Simulation summary

According to r2SCAN+U, V2O3F in Pc, monoclinic has a density of 4.86 g/cm^3. Experiment gives V2O3F (rutile, P42/mnm) a density of 4.57 g/cm³ (X-ray density, X-ray cell).